rhombohedral BaCa₂Mg₂Sn₂ [R3̄m] by DFT-HSE06 → density of states within about 0.2 eV of the Fermi level 0.188 states/eV per atom
tetragonal RhNiP(100) [P4/nmm], film 8.7 angstroms in thickness by HISS → density of states within about 0.2 eV of the Fermi level 0.217 states/eV per atom
trigonal HfTaN₂ [P3̄m1] by HSE12s → density of states within about 0.2 eV of the Fermi level 0.338 states/eV per atom, mean Fermi velocity 5.767 10⁵ m/s
orthorhombic MoAl₂(001) [Cmcm], film 7.3 angstroms in thickness by HISS → density of states within about 0.2 eV of the Fermi level 0.445 states/eV per atom
tetragonal LaRhP(110) [I4₁md], film 5.8 angstroms in thickness by optB88-vdW → density of states within about 0.2 eV of the Fermi level 0.619 states/eV per atom
monoclinic Hf₂V₂C₃(001) [C2/m], film 10.0 angstroms in thickness by DFT-HSE06 → density of states within about 0.2 eV of the Fermi level 0.216 states/eV per atom, spin polarisation near the Fermi level 45.74 %, largest spin moment on one atom 1.177 μB
B19 TiPd [Pmma], (100) surface, 13.6 Å film by TASK → density of states within about 0.2 eV of the Fermi level 1.020 states/eV per atom
Ta3CSe3 [R-3], sheet, 1 layer by r²SCAN+D3(BJ) (remark: doubtful: the average over energy may be far from the value at the Fermi level itself, and can even change the other way) → density of states within about 0.2 eV of the Fermi level 0.362 states/eV per atom
Zr3Ta2C5 [C2/m], (100) surface, 9.3 Å film by DFT-r2SCAN → density of states within about 0.2 eV of the Fermi level 0.500 states/eV per atom
tetragonal WCr₂(001) [I4/mmm], film 8.8 angstroms in thickness by DFT-r2SCAN → density of states within about 0.2 eV of the Fermi level 0.742 states/eV per atom, spin polarisation near the Fermi level 49.41 %, largest spin moment on one atom 3.289 μB
YbRu2Si2 [I4/mmm], (100) surface, 6.2 Å film by DFT-PBEsol (remark: doubtful) → density of states within about 0.2 eV of the Fermi level 2.212 states/eV per atom
orthorhombic MgScZr₂(110) [Pmm2], film 5.1 angstroms in thickness by DFT-r2SCAN → density of states within about 0.2 eV of the Fermi level 1.122 states/eV per atom
Ti4MoC4 [I4/m], (100) surface, 10.1 Å film by DFT-PBEsol → density of states within about 0.2 eV of the Fermi level 0.468 states/eV per atom
rhombohedral In₅Te₂Se₂S [R3m] by DFT-PBEsol → density of states within about 0.2 eV of the Fermi level 0.422 states/eV per atom, shear modulus (Hill average) 17.04 GPa, Young's modulus (Hill average) 45.81 GPa, elastic constant C11 77.54 GPa, elastic constant C12 39.22 GPa, elastic constant C13 38.23 GPa
triclinic SnHgS₂(010) [P1̄], film 10.4 angstroms in thickness by DFT-PBEsol → density of states within about 0.2 eV of the Fermi level 0.382 states/eV per atom
YScCu [P4/nmm], (101) surface, 11.1 Å film by GAM → density of states within about 0.2 eV of the Fermi level 1.258 states/eV per atom
cubic V₂MoMn(110) [Fm3̄m], film 6.2 angstroms in thickness by DFT-PBEsol → density of states within about 0.2 eV of the Fermi level 1.158 states/eV per atom, spin polarisation near the Fermi level -11.41 %, largest spin moment on one atom 1.615 μB
orthorhombic NbWMo₄(100) [Cmm2], film 6.3 angstroms in thickness by DFT-PBEsol → density of states within about 0.2 eV of the Fermi level 1.056 states/eV per atom
tetragonal MoPt₃(100) [I4/mmm], film 5.8 angstroms in thickness by DFT-HSE06 → density of states within about 0.2 eV of the Fermi level 0.472 states/eV per atom
cubic HfRuCoAl(110) [F4̄3m], film 6.5 angstroms in thickness by DFT-r2SCAN → density of states within about 0.2 eV of the Fermi level 0.715 states/eV per atom
ScZr4N5 [I4/m], (110) surface, 15.2 Å film by r²SCAN+SOC → density of states within about 0.2 eV of the Fermi level 0.300 states/eV per atom
orthorhombic Nb₂Mo₃Si₁₀(010) [Fmmm], film 8.0 angstroms in thickness by r²SCAN+SOC → density of states within about 0.2 eV of the Fermi level 0.427 states/eV per atom
trigonal Sc₂HfIr₂(112̄0) [P3̄m1], film 6.7 angstroms in thickness by DFT-HSE06 → density of states within about 0.2 eV of the Fermi level 0.686 states/eV per atom
SrRhZn, (100)-oriented film, roughly 9 angstroms thick, using the ordered phase's crystallographic axes, outermost rhodium atoms replaced by cobalt by DFT-HSE06 (remark: doubtful) → density of states within about 0.2 eV of the Fermi level 0.299 states/eV per atom